Simulation summary

We ran r²SCAN+U on monoclinic PbFe2V2O8F2 [No. 12] and found that its volumetric mass density is 4.87 g/cm3 and its energy relative to competing phases is 19 meV atom⁻¹.
We ran r²SCAN on tetragonal CeCoSiH [No. 129] and found that its heat of formation is -0.68 eV atom⁻¹.